Calculated properties

Formula  Space group  Case  Method  Remark  Result
Bi2Sr2O2Se3  C2/m  at 4 GPa  HSE06 hybrid DFT  -  calculated band gap 1.54 eV
CCl3F3Sn  C2/m  -  BEEF-vdW  doubtful: it includes the strain energy of another functional's geometry  formation energy per atom -1.28 eV/atom
GeSc4Se7  P-3m1  +2.25% uniaxial strain along [11-20]  rev-vdW-DF2  -  strain energy 3.038 meV per atom; stress along the uniaxial loading direction (positive for tension) 1.834 GPa
ordered Ga0.5In0.5P0.5As0.5  Pmm2  -  HSE06 hybrid DFT  -  calculated band gap 1.13 eV
Ta2VFe3  R-3m  -  DFT (PBEsol)  without LO-TO splitting  highest Γ-point phonon frequency 360 cm^-1
RhCoNi2Cu2  Cm  -  r2SCAN meta-GGA  doubtful  atomic volume 11.6 A^3/atom
Al8Pt6Si  R-3  -  r2SCAN meta-GGA  -  density 9.901 g cm⁻³; ⟨dNN⟩ 2.511 Å; a-axis lattice constant 7.251 Å; c lattice constant 15.63 Å; first-shell ⟨d⟩ at the Al site 2.762 Å
Al3Ag4  I4mm  -1.2% biaxial strain in the (001) plane  r2SCAN meta-GGA  -  atomic volume 16.4 A^3/atom
AuInSb  F-43m  on the lattice of InNiSb  OFR2  -  calculated band gap 0.00 eV
ordered Mg0.5Zn0.5S0.5Se0.5  P2/m  -  DFT (PBEsol)  -  atomic volume 17.9 A^3/atom
Sn2Co2Ca  I4/mmm  -  HISS  -  calculated band gap 0.00 eV
ordered Sn0.375Ge0.25Si0.375  P3m1  -  r²SCAN+rVV10  -  DOS near EF (about ±0.2 eV) 0.148 states/eV per atom